DFT results

Task: estimate the PBEsol ΔSCF on r²SCAN+rVV10 geometries result for a Si atom (bonded to 3 H and N, and to Ti of the surface) of intact adsorbed SiH3(NiPr2) on pristine C54 TiSi2(001) (0.64 nm⁻² coverage) (remark: not checked against measurements; the thin slab distorts; the surface is metastable, as it has a lower form; a bond of the surface opens).
Answer: ΔBE(Si 2p3/2) vs. Si bonded to 3 H and N in SiH3(NiPr2)(g) (adsorbate-free surface work function added) -2.26 eV

Q: What does r²SCAN ΔSCF on r²SCAN+rVV10 geometries give for a Si atom (bonded to 3 C and Cl) of intact adsorbed SiMe3Cl on hydroxylated monoclinic (-111) HfO2 with surface densities of 2.3 × 10¹⁴ cm⁻² terminal OH, 2.3 × 10¹⁴ cm⁻² bridging OH and 2.3 × 10¹⁴ cm⁻² H2O (0.76 nm⁻² coverage) (remark: not checked against measurements)?
A: The Si 2p3/2 binding energy shift relative to Si bonded to 3 C and one Cl in gas-phase SiMe3Cl is -0.37 eV, the ΔEIS(Si 2p3/2) relative to Si bonded to 3 C and Cl in gaseous SiMe3Cl is 0.60 eV and the relaxation contribution to the Si 2p3/2 BE shift relative to Si bonded to 3 C and Cl in the free SiMe3Cl molecule is -0.97 eV.

Task: estimate the HSE06 ΔSCF on r²SCAN+rVV10 geometries result for a Si atom (in SiH3; bonded to 3 H, and to Ge of the surface) of the adsorbed product of the step Ge-H* + SiH3(NiPr2) → Ge-SiH3* + HNiPr2 on Ge(100)-(2×1), with one H on each dimer atom (coverage 0.78 per nm²) (remark: not checked against measurements; the product may have lower forms).
Answer: Si 2p3/2 core-level shift with respect to gaseous SiH3(NiPr2) (its Si bound to 3 H and N) -1.68 eV

Task: estimate the HSE06 ΔSCF on r²SCAN+rVV10 geometries result for a Si atom (in Cl5Si2; bonded to 3 Cl and Si) of the adsorbed product of the step O-H* + Si2Cl6 → O-Si(SiCl3)Cl2* + HCl (SiCl3 = trichlorosilyl) on (111) facet of In2O3 in the bixbyite structure, hydroxylated to 3.4 bridging OH per nm² (0.56 nm⁻² coverage) (remark: not checked against measurements; the product may have lower forms).
Answer: Si 2p3/2 core-level shift with respect to Si bound to 3 Cl and another Si in gaseous Si2Cl6 -2.32 eV

Q: What does PBEsol ΔSCF on r²SCAN+rVV10 geometries give for a Si atom (in H2ISi; bonded to 2 H and I, and to O of the surface) of reacted SiH2I2 (split into H2ISi (on O) and I (on La)) on hydroxylated hexagonal La2O3(0001) surface at a coverage of 10.0 OH nm⁻² (0.83 nm⁻² coverage) (remark: not checked against measurements; one of several forms of this termination; the surface is metastable, as it has a lower form; other products may be lower; a little less sure, as it converged slowly)?
A: The Si 2p3/2 CLS (reference: Si bonded to 2 H and 2 I in SiH2I2 gas) is -3.09 eV.

Task: estimate the PBEsol ΔSCF on r²SCAN+rVV10 geometries result for a Si atom (in SiH3; bonded to 3 H, and to 3 Co of the surface) of the adsorbed product of the step SiH3(NiPr2) → SiH3* + NiPr2* on bare Co(0001) (coverage 1.19 per nm²) (remark: not checked against measurements; the product may have lower forms).
Answer: ΔBE(Si 2p3/2) vs. Si bonded to 3 H and N in SiH3(NiPr2)(g) (adsorbate-free surface work function added) -1.53 eV

Task: estimate the r²SCAN ΔSCF on r²SCAN+rVV10 geometries result for a Si atom (in H2IO3Si; bonded to H, O and I, and to O of the surface) of the adsorbed product of the step O-SiH2I* + O3 → O-SiHI(OOOH)* (earlier: SiH2I2 binds at O-H and loses I as HI) on (101) surface of α-cristobalite SiO2 with a single-silanol density of 4.9 nm⁻² (0.61 nm⁻² coverage) (remark: not checked against measurements; the product may have lower forms).
Answer: Si 2p3/2 CLS (reference: Si bonded to 2 H and 2 I in SiH2I2 gas) 0.38 eV, silicon 2p3/2 binding-energy shift due to initial-state effects, relative to Si bonded to 2 H and 2 I in an isolated SiH2I2 molecule 0.55 eV and Si 2p3/2 binding energy shift due to final-state effects (reference: Si attached to 2 H and 2 I in an isolated SiH2I2 molecule) -0.17 eV

Task: estimate the PBEsol ΔSCF on r²SCAN+rVV10 geometries result for a Si atom (bonded to 2 N and 2 C) of intact adsorbed SiMe2(NMe2)2 on bare In0.5Ga0.5As(110) (coverage 0.69 per nm²) (remark: not checked against measurements; the alloy is an ordered stand-in).
Answer: Si 2p3/2 binding energy shift with respect to Si bound to 2 N and 2 C in gas-phase bis(dimethylamino)dimethylsilane 0.22 eV